Computed values

SrCu2(SeO3)2Cl2 (P21) by r2SCAN+U -> volume 16.0 Å³/atom
SbSiTe3 (R-3) by HSE06+D3 -> volume 29.8 Å³/atom
Ca11(CN2)2N6 (P42/mnm) by r2SCAN -> volume 16.3 Å³/atom
BaRhP (P213) by r2SCAN -> volume 22.9 Å³/atom